Li<sub>2</sub>Sr<sub>2</sub>Mg<sub>2</sub>SiTe<sub>3</sub> (Pm) by DFT (r2SCAN) → density ρ 3.75 g/cm^3, energy relative to competing phases 109 meV per atom, cohesive energy per atom 3.29 eV/atom
Ca<sub>4</sub>TaO<sub>4</sub> (P4/nmm) by DFT (r2SCAN) → density ρ 5.16 g/cm^3, cohesive energy per atom 5.83 eV/atom, total density of states (TDOS) at E<sub>F</sub> 0.247 per eV per atom
Co<sub>14</sub>Ni (P4<sub>2</sub>/mnm) by DFT (r2SCAN) → density ρ 9.00 g/cm^3, energy relative to competing phases 61 meV per atom, cohesive energy per atom 4.67 eV/atom, total density of states (TDOS) at E<sub>F</sub> 1.05 per eV per atom
Mn<sub>2</sub>Fe<sub>2</sub>BSb<sub>2</sub> (I4/m) by DFT (r2SCAN) → density ρ 7.67 g/cm^3, cohesive energy per atom 3.96 eV/atom, total density of states (TDOS) at E<sub>F</sub> 0.489 per eV per atom